Computed values

At the DFT (r2SCAN) level, TiSi$_2$ (titanium silicide) (Cmmm) shows a volumetric mass density of 3.95 g/cm3, a formation energy with respect to competing phases of 137 meV/atom, a cohesion energy of 5.08 eV atom⁻¹ and a density of states at the Fermi energy of 0.30 per eV per atom. In experiments on TiSi2 (Fddd), the density is 4.1 g/cm³.
At the DFT (r2SCAN) level, AgCO3 (Cmcm) shows a volumetric mass density of 4.67 g/cm3, a formation energy with respect to competing phases of 33 meV/atom, a cohesion energy of 4.67 eV atom⁻¹ and a density of states at the Fermi energy of 0.27 per eV per atom.
According to DFT (r2SCAN), Ca2OsO6 (P42/mnm) has a volumetric mass density of 4.93 g/cm3, a formation energy with respect to competing phases of -6 meV/atom and a cohesion energy of 5.32 eV atom⁻¹.
According to DFT (r2SCAN), tetragonal CsTa26S4 (P4/mmm, No. 123) has a volumetric mass density of 13.73 g/cm3, a cohesion energy of 7.38 eV atom⁻¹ and a density of states at the Fermi energy of 0.90 per eV per atom.